Computed values

transition-state theory on r2SCAN+rVV10 gives the reaction O-H* + Mo(NMe2)4 → O-Mo(NMe2)3* + HNMe2 (Mo(NMe2)4 = tetrakis(dimethylamido)molybdenum) on hydroxylated monoclinic ZrO2(-111), with 4.5 bridging OH per nm² (1.33 nm² cell, gas at 10 Pa) (remark: this method missed its lab check on sticking probabilities; a lower path may exist; includes a rearrangement of the surface; its electronic state is in doubt) a log10 of the net rate per site in s⁻¹, ignoring competing reactions (150 °C) of 3.9, a log10 of the net rate per site in s⁻¹, ignoring competing reactions (250 °C) of 3.0, a log10 of the net rate per site in s⁻¹, ignoring competing reactions (350 °C) of 1.6 and a log10 of the net rate per site in s⁻¹, ignoring competing reactions (450 °C) of 0.6.
r2SCAN-D4//ωB97X-D3(BJ) predicts that the gas-phase ion-pair formation e⁻ + Pt(MeCp)Me → Pt(MeCp)⁺ + CH3⁻ + e⁻ (remark: not checked against measurements; a ground state's spin is unsure) has a thermochemical threshold energy at 0 K of 9.75 eV.
rev-vdW-DF2 predicts that cleavage of chlorine from surface-bound SiBrCl, with SiBr and Cl both staying adsorbed, on TaSi2(10-12) terminated by silicon (remark: the saddle is mainly another motion than the bond's breaking) has a Cl-Si distance in the transition state (breaking bond) of 2.16 Å, a magnitude of the transition state's imaginary frequency (rigid slab) of 29 cm-1, a net Bader charge on the adsorbate in the transition state of -0.30 e and a zero-point correction to the forward barrier of -0.01 eV.
HSE06-D3//r2SCAN+rVV10 predicts that HCl on the clean SrO-terminated tetragonal SrTiO3(001) surface (coverage 0.83 per nm², reacted: split into Cl (on Sr) and H (on O), 1 Cl-H bond opened) (remark: not checked against measurements; the real surface's reconstruction is left out; other products may be lower) has a reactive adsorption energy from the gas (negative if exothermic) of -2.83 eV.
B2GP-PLYP-D3(BJ)//ωB97X-D3(BJ) gives the gas-phase dissociation AlEt2 → AlEt + C2H5 (remark: not checked against measurements) a bond dissociation energy at 0 K of 1.64 eV.
HSE06 on r2SCAN geometries predicts that a Ga atom (bonded to 4 O at 1.81 to 1.85 Å) in InGaZnO4 quenched into the amorphous state at 3 K ps⁻¹ (undefected host, quenched structure no. 8) (remark: such values missed their lab check; a learned potential made the glass; the sign means little, as η is near 1) has a quadrupole coupling C_Q of ⁷¹Ga of 9.1 MHz.
RPBE gives the Al3Hf(112) surface Al vacancy (D022, Al-terminated) (surface atoms displaced to the lowest-energy structure found in the as-cut cell) (remark: not checked against measurements; its lowest form is Hf vacancy plus Hf on Al's site) an effective formation energy (against the bulk, stoichiometric crystal at 300 °C) of 0.86 eV.
r2SCAN+rVV10 gives tetragonal (P42/nmc) HfO2 with Al on 6.25% of the cation sites and V on 6.25% of the cation sites (stress-free, one quasi-random Hf28Al2V2O64 cell) (remark: the tetragonal cell is distorted, and is tetragonal only on average) a mean Bader charge of Al of 2.59 e, a mean Bader charge of Hf of 2.74 e, a mean Bader charge of V of 2.32 e and a mean Bader charge of O of -1.35 e.
ωB97M-V/SMD//B3LYP-D4 gives Si–O bond scission in aqueous Si(OSiH3)2F-OSiH3, a molecular model of SiO2, by H2O with the aid of NH3 (1 M etchant, 3 more waters treated explicitly, associative channel) (remark: this method missed its lab check) a gas-phase electronic part of the Gibbs energy barrier at 25 °C of -26.4 kJ/mol, a continuum solvation part of the Gibbs energy barrier at 25 °C of 3.9 kJ/mol, a zero-point part of the Gibbs energy barrier at 25 °C of 12.0 kJ/mol, a thermal enthalpy part of the Gibbs energy barrier at 25 °C of -4.7 kJ/mol and an entropic (-TΔS) part of the Gibbs energy barrier at 25 °C of 69.9 kJ/mol.
transition-state theory on optB88-vdW//r2SCAN+rVV10 gives the reaction O-H* + Mo(C6H6)2 → O-Mo(C6H6)(C6H6·H)* at a full inhibitor layer of acetic acid (bound by AcOH + OH* → C2H3O2* + H2O; 3.4 per nm²), less one molecule per cell, on a-SiO2 with an OH site density of 4.1 sites/nm² (cell footprint 1.45 nm², gas pressure set to 10 Pa) (remark: not checked against measurements; an unconfirmed saddle; one patch of a glass that a learned potential made; the slab has a lower form; with estimated vibrations) a log10 of the rate constant of the reaction from the adsorbed state in s⁻¹ (250 °C) of -2.2.
DFT (r2SCAN) predicts that Cl_O in rutile GeO2 [P42/mnm, tetragonal] (q = +1) (remark: rough, as an atom is too loosely held to be harmonic) has a stretching force constant between Cl and Ge (the 3 nearest Ge) of 10.1 eV/Å².
rev-vdW-DF2//r2SCAN+rVV10 predicts that TiCl4 adsorption on clean Ia-3 Y2O3(111) (coverage 0.52 per nm², reacted: split into TiCl3 (on O) and Cl (on Y), 1 Ti-Cl bond opened) (remark: not checked against measurements; other products may be lower) has a reactive adsorption energy from the gas (negative if exothermic) of -3.41 eV.